[optB88-vdW//rev-vdW-DF2] NO-covered Al/Rh-terminated RhAl(110), in-plane cell area 1.01 nm² (remark: not checked against measurements): average adsorption energy per adsorbate at a coverage of 1.0 nm⁻² (negative if bound) = -1.64 eV, average adsorption energy per adsorbate at a coverage of 4.0 nm⁻² (negative if bound) = -1.56 eV, average adsorption energy per adsorbate at a coverage of 5.9 nm⁻² (negative if bound) = -1.54 eV, average adsorption energy per adsorbate at a coverage of 7.9 nm⁻² (negative if bound) = -1.55 eV, average adsorption energy per adsorbate at a coverage of 11.9 nm⁻² (negative if bound) = -1.41 eV, average adsorption energy per adsorbate at a coverage of 13.8 nm⁻² (negative if bound) = -1.25 eV
[optB88-vdW//rev-vdW-DF2] CH3-covered Ni(111), in-plane cell area 0.85 nm² (remark: not checked against measurements): average adsorption energy per adsorbate at a coverage of 9.4 nm⁻² (negative if bound) = -1.76 eV, average adsorption energy per adsorbate at a coverage of 10.6 nm⁻² (negative if bound) = -1.57 eV
[r2SCAN+rVV10//rev-vdW-DF2] CH3-covered Ir(111), in-plane cell area 1.03 nm² (remark: at best metastable in rev-vdW-DF2; a forced packing, past saturation): average adsorption energy per adsorbate at a coverage of 13.6 nm⁻² (negative if bound) = -0.86 eV
[optB88-vdW//rev-vdW-DF2] adsorbed layer of 1,3-C6H8 on Rh(111), 1.01 nm² cell, chd: 1,3-cyclohexadiene (remark: not checked against measurements; a forced packing, past saturation): average adsorption energy per adsorbate at a coverage of 4.0 nm⁻² (negative if bound) = -1.02 eV
[r2SCAN+rVV10//rev-vdW-DF2] AlF-covered Al/Ni-terminated NiAl(110), in-plane cell area 0.94 nm² (remark: not checked against measurements; the surface itself rearranges): average adsorption energy per adsorbate at a coverage of 12.8 nm⁻² (negative if bound) = -2.74 eV
[r2SCAN+rVV10//rev-vdW-DF2] an adlayer of AlCl on Al-terminated θ-CuAl2(001), 1.46 nm² cell (remark: not checked against measurements): average adsorption energy per adsorbate at a coverage of 0.7 nm⁻² (negative if bound) = -2.00 eV, average adsorption energy per adsorbate at a coverage of 2.7 nm⁻² (negative if bound) = -2.35 eV, average adsorption energy per adsorbate at a coverage of 4.1 nm⁻² (negative if bound) = -2.34 eV, average adsorption energy per adsorbate at a coverage of 8.2 nm⁻² (negative if bound) = -2.36 eV, average adsorption energy per adsorbate at a coverage of 8.9 nm⁻² (negative if bound) = -2.26 eV, average adsorption energy per adsorbate at a coverage of 9.6 nm⁻² (negative if bound) = -2.19 eV
[rev-vdW-DF2] PF3* adlayer on Mo–Si-terminated tetragonal MoSi2(110), in-plane cell area 1.25 nm² (remark: not checked against measurements): average adsorption energy per adsorbate at a coverage of 0.8 nm⁻² (negative if bound) = -1.75 eV, average adsorption energy per adsorbate at a coverage of 1.6 nm⁻² (negative if bound) = -1.78 eV, average adsorption energy per adsorbate at a coverage of 2.4 nm⁻² (negative if bound) = -1.79 eV, average adsorption energy per adsorbate at a coverage of 3.2 nm⁻² (negative if bound) = -1.79 eV, average adsorption energy per adsorbate at a coverage of 4.0 nm⁻² (negative if bound) = -1.78 eV, average adsorption energy per adsorbate at a coverage of 4.8 nm⁻² (negative if bound) = -1.80 eV
[rev-vdW-DF2] an adlayer of CO on Si/Ti-terminated C54-TiSi2(131) (axes a < b < c), 1.11 nm² cell (remark: not checked against measurements): average adsorption energy per adsorbate at a coverage of 12.7 nm⁻² (negative if bound) = -1.01 eV